MACE-MPA-0+D3(BJ) (machine-learned potential) gives SrCa3Zr4O12 (P-42m) (remark: doubtful: the cell and its end members may not have kept one structure) an energy of mixing from SrZrO3 and CaZrO3 in the I4/mcm structure of 1.109 meV/atom.

HSE06 gives Sr3CaZr4O12 (P-42m) (remark: doubtful: the cell and its end members may not have kept one structure) an energy of mixing from SrZrO3 and CaZrO3 in the I4/mcm structure of 2.812 meV/atom.